Within r²SCAN, monoclinic NaTlRaO3 (C2/c, no. 15) is found to have an effective mass of electrons of 0.33 m_e.
orthorhombic BiInSe3 (Cmc21, no. 36) was studied in r2SCAN+rVV10, where its effective mass of electrons equals 0.32 m_e.
Rb2Ag2ThTe4 (C2/m) was studied in r2SCAN+rVV10, where its effective mass of electrons equals 0.64 m_e.
Within r2SCAN+rVV10, YCl2 (R3m) is found to have an effective mass of electrons of 1.80 m_e.
triclinic C2H6TeSBr4 (P-1, no. 2) was studied in r2SCAN+rVV10, where its effective mass of electrons equals 0.67 m_e.
Within r2SCAN+rVV10, C20H26MnN4O12S2 (P-1) is found to have an effective mass of electrons of 39.00 m_e.
Within r²SCAN, tetragonal PdTiO4 (I41md, no. 109) is found to have an effective mass of electrons of 1.00 m_e.
monoclinic In5AtBr4 (C2/m, no. 12) was studied in r2SCAN+rVV10, where its effective mass of electrons equals 0.35 m_e.
Na3Np3ZrS8 (R-3m) was studied in r²SCAN, where its effective mass of electrons equals 0.45 m_e.
Within r2SCAN+rVV10, monoclinic PbSe3 (P21/m, no. 11) is found to have an effective mass of electrons of 0.28 m_e.
triclinic MgAl2B28 (P1, no. 1) was studied in r²SCAN, where its effective mass of electrons equals 0.89 m_e.
monoclinic Na3Rh2PuS6 (C2/m, no. 12) was studied in r²SCAN, where its effective mass of electrons equals 1.40 m_e.
rhombohedral GaAl2VO6 (R3, no. 146) was studied in r2SCAN+U, where its effective mass of electrons equals 23.00 m_e.
orthorhombic SrNb6O16 (Amm2, no. 38) was studied in r²SCAN, where its effective mass of electrons equals 0.79 m_e.
triclinic SrH2BrF8 (P-1, no. 2) was studied in r²SCAN, where its effective mass of electrons equals 37.00 m_e.
Within r2SCAN+rVV10, K2SrNpCl8 (P2/m) is found to have an effective mass of electrons of 26.00 m_e.